Simulation summary

Task: estimate the DFT (r2SCAN) result for YCuOS (P4/nmm) (at 5 GPa) (remark: without LO-TO splitting).
Answer: highest-frequency Γ mode without LO–TO splitting 574 1/cm

Q: What does DFT (PBEsol) give for ordered In0.5Ga0.5N (R-3m) (remark: without LO-TO splitting)?
A: The highest-frequency Γ mode without LO–TO splitting is 565 1/cm.

Q: What does SevenNet-l3i5 (machine-learned potential) give for LaAuAs (P6_3/mmc) (remark: doubtful: it relaxed to a cell whose proportions differ from the given one's by over 8%; without LO-TO splitting)?
A: The highest-frequency Γ mode without LO–TO splitting is 139 1/cm.

Task: estimate the hybrid DFT (HSE06) result for Be2CdZn2S5 (R3m) (+2% biaxial strain in the (11-20) plane) (remark: without LO-TO splitting).
Answer: highest-frequency Γ mode without LO–TO splitting 619 1/cm

Task: estimate the DFT (r2SCAN) result for LuHfSbO6 (P312) (remark: without LO-TO splitting).
Answer: highest-frequency Γ mode without LO–TO splitting 677 1/cm

Task: estimate the HISS result for HfZr2Au (P4/mmm) (remark: without LO-TO splitting).
Answer: highest-frequency Γ mode without LO–TO splitting 179 1/cm

Q: What does DFT (r2SCAN) give for Zn3S2Se (Cmc2_1) (remark: without LO-TO splitting)?
A: The highest-frequency Γ mode without LO–TO splitting is 325 1/cm.

Q: What does DFT (r2SCAN) give for InAl5As6 (P3m1) (remark: without LO-TO splitting)?
A: The highest-frequency Γ mode without LO–TO splitting is 387 1/cm.

Task: estimate the HISS result for rocksalt ZrN (Fm-3m) (+6.75% shear strain between [001] and [110]) (remark: without LO-TO splitting).
Answer: highest-frequency Γ mode without LO–TO splitting 531 1/cm

Task: estimate the DFT (r2SCAN) result for FeSi-type RuSi (P213) (-1% biaxial strain in the (111) plane) (remark: without LO-TO splitting).
Answer: highest-frequency Γ mode without LO–TO splitting 458 1/cm

Q: What does PET-OMAD-S (machine-learned potential) give for ordered Zn0.5Hg0.5S (Pmn2_1) (remark: without LO-TO splitting)?
A: The highest-frequency Γ mode without LO–TO splitting is 325 1/cm.

Q: What does SevenNet-0 (machine-learned potential) give for Au4Al3 (I4/mmm) (+1.8% shear strain between [110] and [001]) (remark: without LO-TO splitting)?
A: The highest-frequency Γ mode without LO–TO splitting is 308 1/cm.